First-principles data

At the PBEsol level, the (110) surface of YSc4N5 in I4/mmm (6.9 Å film) shows a mean distance to the nearest neighbour of 2.192 Å, a distance between the film's outermost nuclei of 4.828 Å and a shortest distance between two atoms of 2.152 Å. At the PBE+D3(BJ) level, a two-dimensional (2D) nanosheet of monoclinic WMo3Se2Te6 in Pm, #6 (2L) shows a mean distance to the nearest neighbour of 2.662 Å, a height between the outermost atoms of 23.68 Å and a mean spacing of the layers of 13.20 Å. According to PBEsol, the trigonal CrFeSeTe(11-20) surface in P3m1, #156 (thickness t = 3.9 Å) has a mean distance to the nearest neighbour of 2.426 Å, a distance between the film's outermost nuclei of 2.851 Å and a shortest distance between two atoms of 2.359 Å. According to PBE, the rhombohedral AlBAs2(11-20) surface in R3m, #160 (thickness t = 13.0 Å) has a mean distance to the nearest neighbour of 2.170 Å, a distance between the film's outermost nuclei of 12.14 Å and a shortest distance between two atoms of 2.061 Å. At the PBE level, the (11-20) surface of In2CO in R3m (5.5 Å film) shows a mean distance to the nearest neighbour of 2.140 Å, a distance between the film's outermost nuclei of 4.224 Å and a shortest distance between two atoms of 2.092 Å. At the PBEsol level, the (11-20) surface of Nb2CN in P3m1 (4.9 Å film) shows a mean distance to the nearest neighbour of 1.994 Å, a distance between the film's outermost nuclei of 3.468 Å and a shortest distance between two atoms of 1.979 Å. According to r²SCAN, the (100) surface of MgZn4O5 in C2/m (4.3 Å film) has a mean distance to the nearest neighbour of 1.871 Å, a distance between the film's outermost nuclei of 3.097 Å and a shortest distance between two atoms of 1.822 Å. At the LDA level, the monoclinic Sc2AlIn3N6(010) surface in C2/m, #12 (thickness t = 14.3 Å) shows a mean distance to the nearest neighbour of 2.122 Å, a distance between the film's outermost nuclei of 12.64 Å and a shortest distance between two atoms of 1.974 Å. At the PBE level, the rock-salt zirconium(IV) carbide(001) surface in Fm-3m, #225 (thickness t = 9.4 Å) shows a mean distance to the nearest neighbour of 2.303 Å, a distance between the film's outermost nuclei of 7.045 Å and a shortest distance between two atoms of 2.256 Å. At the PBE level, the tetragonal tungsten silicide(110) surface in I4/mmm, #139 (thickness t = 9.1 Å) shows a mean distance to the nearest neighbour of 2.535 Å, a distance between the film's outermost nuclei of 6.965 Å and a shortest distance between two atoms of 2.510 Å. According to PBE, the (10-10) surface of ScGaN2 in R-3m (5.4 Å film) has a mean distance to the nearest neighbour of 1.942 Å and a shortest distance between two atoms of 1.853 Å. According to PBEsol, the rhombohedral YScIn2N4(11-20) surface in R-3m, #166 (thickness t = 8.3 Å) has a mean distance to the nearest neighbour of 2.214 Å, a distance between the film's outermost nuclei of 6.835 Å and a shortest distance between two atoms of 2.075 Å. According to LDA, the cubic MnCrGe2(110) surface in Fm-3m, #225 (thickness t = 8.2 Å) has a mean distance to the nearest neighbour of 2.489 Å, a distance between the film's outermost nuclei of 6.530 Å and a shortest distance between two atoms of 2.456 Å. At the PBE level, the monoclinic YSc2N3(010) surface in C2/m, #12 (thickness t = 9.9 Å) shows a mean distance to the nearest neighbour of 2.149 Å, a distance between the film's outermost nuclei of 8.277 Å and a shortest distance between two atoms of 2.079 Å. At the PBEsol level, the tetragonal NaAgCl2(110) surface in P4/mmm, #123 (thickness t = 5.5 Å) shows a mean distance to the nearest neighbour of 2.690 Å, a distance between the film's outermost nuclei of 3.078 Å and a shortest distance between two atoms of 2.625 Å. According to PBEsol, the h-TiAl2(100) surface (thickness t = 5.9 Å) has a mean distance to the nearest neighbour of 2.738 Å, a distance between the film's outermost nuclei of 4.074 Å and a shortest distance between two atoms of 2.712 Å. At the PBE level, the CuPt-type In0.5Ga0.5As(11-20) surface (thickness t = 6.3 Å) shows a mean distance to the nearest neighbour of 2.533 Å, a distance between the film's outermost nuclei of 4.871 Å and a shortest distance between two atoms of 2.471 Å. According to PBE, the L10 PdZn(101) surface in P4/mmm, #123 (thickness t = 4.4 Å) has a mean distance to the nearest neighbour of 2.621 Å, a distance between the film's outermost nuclei of 2.456 Å and a shortest distance between two atoms of 2.621 Å. At the PBEsol level, the rhombohedral NaMoO2(11-20) surface in R-3m, #166 (thickness t = 4.2 Å) shows a mean distance to the nearest neighbour of 2.107 Å, a distance between the film's outermost nuclei of 3.508 Å and a shortest distance between two atoms of 1.998 Å. At the PBE level, the monoclinic Ni3Ga4(001) surface in C2/m, #12 (thickness t = 13.9 Å) shows a mean distance to the nearest neighbour of 2.414 Å, a distance between the film's outermost nuclei of 12.21 Å and a shortest distance between two atoms of 2.376 Å. According to r2SCAN+D3(BJ), a sheet of Bi4Sb2Te9 in C2/m (2 layers) has a mean distance to the nearest neighbour of 3.052 Å, a height between the outermost atoms of 18.00 Å and a mean spacing of the layers of 10.46 Å. According to PBE, the (100) facet of vanadium(IV) oxide(R) (thickness t = 9.2 Å) has a mean distance to the nearest neighbour of 1.843 Å, a distance between the film's outermost nuclei of 8.848 Å and a shortest distance between two atoms of 1.756 Å. At the PBE level, the (11-20) surface of CaHfNP in R3m (7.0 Å film) shows a mean distance to the nearest neighbour of 2.252 Å, a distance between the film's outermost nuclei of 6.452 Å and a shortest distance between two atoms of 2.026 Å. At the PBEsol level, the (110) surface of FeCo2Si in Fm-3m (5.9 Å film) shows a mean distance to the nearest neighbour of 2.365 Å, a distance between the film's outermost nuclei of 4.046 Å and a shortest distance between two atoms of 2.317 Å. According to PBE, the (11-20) facet of trigonal magnesium germanium nitride (MgGeN2) in P3m1, #156 (thickness t = 4.9 Å) has a mean distance to the nearest neighbour of 1.863 Å, a distance between the film's outermost nuclei of 3.533 Å and a shortest distance between two atoms of 1.746 Å. According to PBEsol, the WZ aluminium arsenide(11-20) surface (thickness t = 12.0 Å) has a mean distance to the nearest neighbour of 2.437 Å, a distance between the film's outermost nuclei of 10.45 Å and a shortest distance between two atoms of 2.406 Å. At the PBE level, a film with its surfaces parallel to the (11-20) planes of TiCu (around 8 angstroms thick, outermost titanium swapped out for aluminum) shows a mean distance to the nearest neighbour of 2.493 Å, a height between the outermost atoms of 6.880 Å and a distance from a replaced site to the nearest atom of the rest of the film of 2.617 Å. At the PBE level, the monoclinic AgAlSSe(010) surface in Cc, #9 (thickness t = 12.5 Å) shows a mean distance to the nearest neighbour of 2.374 Å, a distance between the film's outermost nuclei of 11.57 Å and a shortest distance between two atoms of 2.253 Å. At the PBEsol level, the (100) surface of Ga2PAs in P-4m2 (5.9 Å film) shows a mean distance to the nearest neighbour of 2.380 Å, a distance between the film's outermost nuclei of 4.492 Å and a shortest distance between two atoms of 2.340 Å. According to PBE, the simple cubic germanium(001) surface (thickness t = 13.5 Å) has a mean distance to the nearest neighbour of 2.669 Å, a distance between the film's outermost nuclei of 10.74 Å and a shortest distance between two atoms of 2.658 Å. According to PBEsol, the B2 MnRh(110) surface (thickness t = 12.7 Å) has a mean distance to the nearest neighbour of 2.557 Å, a distance between the film's outermost nuclei of 10.72 Å and a shortest distance between two atoms of 2.488 Å. According to PBE, the (001) surface of RuIn3 in P42/mnm (7.4 Å film) has a mean distance to the nearest neighbour of 2.708 Å, a distance between the film's outermost nuclei of 7.095 Å and a shortest distance between two atoms of 2.640 Å.